{"formula": "monoclinic HfO2", "sg": "P21/c", "case": "F on O's site next to Nb on Hf's site, charge 0, spin 1, on the O site with 3 Hf at a mean 2.08 Å, about C1 symmetry, nucleus: Hf with 7 O at 2.05 to 2.26 Å, 3.35 Å from the atom with the most spin", "xc": "PBEsol on HSE06 geometries", "remark": "hardly checked against measurements for such a metal; the isotropic part lacks core polarization", "isotropic hyperfine coupling constant of ¹⁷⁷Hf [MHz]": 9.77, "axial part (A∥ − A_iso)/2 of the ¹⁷⁷Hf hyperfine tensor [MHz]": -0.18}
{"formula": "quartz (SiO2)", "sg": "P3221", "case": "H-P pair (H_i–P_Si), spin state with total moment 1 μB for defect charge +1 and 0 μB for defect charge 0, metastable form of the defect at charge +1", "xc": "DD-r²SCAN", "remark": "one charge is never the lowest (negative U); one vibration describes it poorly; such values missed their lab check", "Huang–Rhys factor S for relaxation in charge state +1 from the geometry of charge state 0": 76, "effective phonon frequency ħΩ for charge state +1 in the +1/0 configuration coordinate diagram [meV]": 39, "Huang–Rhys factor S for relaxation in charge state 0 from the geometry of charge state +1": 44, "effective phonon frequency ħΩ for charge state 0 in the +1/0 configuration coordinate diagram [meV]": 87, "luminescence band width at 0 K for capture of an electron by the defect with charge +1 [eV]": 0.57, "emission bandwidth at 0 K for hole capture by a center of charge 0 [eV]": 0.77}